GGA-PBEsol predicts that tetragonal MnFe3Ag2Al6 in #107 has a B_0 of 145 GPa.
GGA-PBEsol gives TiRu2Al3 in P4/mmm a B_0 of 167 GPa.
GGA-PBEsol predicts that orthorhombic Ta6Cr2FeCo3 in #71 has a B_0 of 236 GPa.
PET-OMat-S (machine-learned potential) predicts that tetragonal AuIn5S4Se4 in #111 has a B_0 of 26 GPa.
SevenNet-0 (machine-learned potential) predicts that hexagonal rubidium arsenate (Rb3AsO4) in #173 has a B_0 of 8 GPa.
r²SCAN predicts that chalcopyrite beryllium silicon nitride in #122 has a B_0 of 236 GPa.
GGA-PBEsol predicts that Ag10CoNi in I4/mmm has a B_0 of 129 GPa.
PET-OMat-S (machine-learned potential) gives tetragonal LaCo2In2B in #123 a B_0 of 100 GPa.
HISS predicts that tetragonal manganese diantimonide (MnSb2) in #140 has a B_0 of 58 GPa.
GGA-PBEsol gives hexagonal Sc2TiO in #194 a B_0 of 113 GPa.
HISS gives rhombohedral Zr2GeC in #160 a B_0 of 157 GPa.
GGA-PBEsol gives orthorhombic Ag3NiCu2Sn2 in #38 a B_0 of 121 GPa.
HSE gives tetragonal K2TeBr4I2 in #87 a B_0 of 8 GPa.
GGA-PBEsol predicts that cubic Ba2RhVO6 in #225 has a B_0 of 185 GPa.
GGA-PBEsol gives tetragonal NaSr2SbO in #123 a B_0 of 50 GPa.
PET-OMat-S (machine-learned potential) gives tetragonal ScNb2Al in #123 a B_0 of 116 GPa.
HSE gives tetragonal Mg2YPd2 in #139 a B_0 of 77 GPa.
PET-OMAD-S (machine-learned potential) predicts that YVB4 in P6/mmm has a B_0 of 204 GPa.
GGA-PBEsol gives cubic K3TeH in #221 a B_0 of 17 GPa.
GGA-PBEsol predicts that tetragonal TiMoNi in #107 has a B_0 of 205 GPa.
GGA-PBEsol gives monoclinic Na3Bi2SbTe6 in #12 (remark: doubtful: it relaxed to a cell whose proportions differ from the given one's by over 8%) a B_0 of 30 GPa.
PET-OMAD-S (machine-learned potential) gives monoclinic InGaAl2Sb3As in #8 a B_0 of 51 GPa.
GGA-PBEsol gives vacancy-ordered double perovskite rubidium hexachlorotitanate a B_0 of 14 GPa.
PET-OMat-S (machine-learned potential) predicts that orthorhombic MgZr3Ir2NiAl2 in #38 has a B_0 of 134 GPa.